DFT results

monoclinic MgCd2Hg2Te5 [No. 12] (under an applied pressure of 4 GPa) was studied in SevenNet-l3i5 (machine-learned potential), where its average volume per atom equals 27 Å³/atom.

BaMgYTaO6 [F-43m] was studied in MS2, where its m_e* equals 0.67 m_0.

rhombohedral Ti2Cr2C3 [No. 166] was studied in DFT-PBEsol, where its electronic density of states near the Fermi level (within about 0.2 eV) equals 0.744 states/eV per atom.

Within DFT-r2SCAN, tetragonal Sc4LiZnGa2 [No. 123] is found to have a formation energy of -0.5 eV atom⁻¹.

Within SCAN, Zr4IrPdP2 [Pm] (remark: doubtful: it includes the strain energy of another functional's geometry) is found to have a formation energy of -1.2 eV atom⁻¹.

Within r²SCAN50, tetragonal Li2MnGeSe4 [No. 121] (ferromagnetic alignment) is found to have a highest spin moment of any atom of 4.476 μB.

tetragonal Fe5PtCoNi3 [No. 99] ((001) biaxial strain, ε = -1.6%) was studied in MGGAC, where its calculated band gap equals 0.0 eV.

orthorhombic MgZnGa2Al2O8 [No. 44] ((001) plane strained biaxially by -1.5%, remaining dimensions unchanged) was studied in DFT-r2SCAN (remark: doubtful), where its hole eff. mass (directional harmonic avg.) equals 2.206 m_0.

trigonal Hf2SnSe6 [No. 162] was studied in BEEF-vdW, where its bulk elastic modulus equals 21 GPa.

orthorhombic Gd3Pb7 [No. 65] was studied in DFT-PBEsol, where its electronic density of states near the Fermi level (within about 0.2 eV) equals 0.631 states/eV per atom, its electron spin polarization in an energy window around E_F equals -30.27 %, its shear modulus (VRH average) equals 26.29 GPa, its Hill Young's modulus E_H equals 68.09 GPa, its highest spin moment of any atom equals 7.011 μB and its isotropic Poisson ratio (VRH) equals 0.295.

monoclinic Cr4Mo3 [No. 12] (lattice fixed to that of Ti4Mo3) was studied in DFT-PBEsol, where its calculated band gap equals 0.0 eV.

Within LDA+U, rhombohedral LaRu2FeO6 [No. 146] (remark: doubtful) is found to have an electronic density of states near the Fermi level (within about 0.2 eV) of 0.594 states/eV per atom, an electron spin polarization in an energy window around E_F of 50.00 % and a highest spin moment of any atom of 3.983 μB.